DFT results

CaIr₂Ge₂ (I4/mmm) by r²SCAN+rVV10, for the best-conducting or the mean polarisation (remark: above a zero of ε1 at 2.00 eV that is too damped to count) → lowest plasmon energy for the most conductive or the average polarisation 16.16 eV
NaAgO (I4/mmm) by DFT-HSE06 → calculated VBM–CBM gap 2.40 eV
Sr2(CO3)(SeO3) (Pm) by r²SCAN, from the elastic constants → longitudinal elastic wave velocity of the polycrystalline aggregate 4.85 km/s, vt (polycrystal) 2.67 km/s, Debye temperature θD calculated from elastic constants 358 K
beryllium arsenide (I4̄2d) by r²SCAN+rVV10 → crystallographic density Dx 4.01 g cm⁻³, ΔE vs. competing phases -31 meV per atom, energy of cohesion 3.73 eV/atom
AcGaO3 (R-3c) by r²SCAN, of the electrons alone, at long wavelengths → refractive index (RI) 2.119, refractive index anisotropy (Δn) 0.011
NaCaP (Amm2) by DFT-HSE06 → calculated VBM–CBM gap 1.94 eV
ordered KMnAs₀.₅P₀.₅ (P4mm) by DFT-r2SCAN → volume per atom 23.8 Å^3/atom
ordered Ga₀.₅Al₀.₅N (Pmn2₁) by DFT-HSE06 → calculated smallest direct gap 4.10 eV, crystallographic density Dx 4.76 g cm⁻³, ΔE vs. competing phases 19 meV per atom